First-principles data

1. La2FeRhGe4 (Amm2), +0.75% biaxial strain in the (010) plane: r²SCAN energy difference ΔE with respect to the unstrained lattice 1.079 meV atom⁻¹, average in-plane normal stress (+ tensile, − compressive) 1.307 GPa
2. rhombohedral double perovskite Ba2BiSbO6, -0.5% biaxial strain in the (0001) plane: vdW-DF2 energy difference ΔE with respect to the unstrained lattice 0.598 meV atom⁻¹, average in-plane normal stress (+ tensile, − compressive) -0.988 GPa
3. Zn2SbTi3O8 (R-3m, no. 166), -1% biaxial strain in the (10-10) plane: HSE (remark: doubtful: the cells may differ in a second way, such as a distortion that only some of them made, so their differences needn't come from the stated change) energy difference ΔE with respect to the unstrained lattice -2.618 meV atom⁻¹, average in-plane normal stress (+ tensile, − compressive) -1.342 GPa
4. Ga2Al4P5As (P3m1, no. 156), -3% biaxial strain in the (0001) plane: r2SCAN+D3(BJ) energy difference ΔE with respect to the unstrained lattice 25.11 meV atom⁻¹, average in-plane normal stress (+ tensile, − compressive) -6.666 GPa